Computed values

Q: What does rev-vdW-DF2 give for the dissociation of adsorbed Mo(C2H5)F4 into adsorbed Mo(C2H4)F4 and H on Mo(110) (remark: this method puts whole depositions too far uphill)?
A: The energy change of the surface reaction, each species adsorbed on its own is -0.82 eV.

Q: What does rev-vdW-DF2 give for the reaction Ru(acac)* + O* → Ru* + CH3C(O)2CHC(CH3)O* on Ru(0001) (acac: acetylacetonate) (remark: this method puts whole depositions too far uphill)?
A: The energy change of the surface reaction, each species adsorbed on its own is 0.95 eV.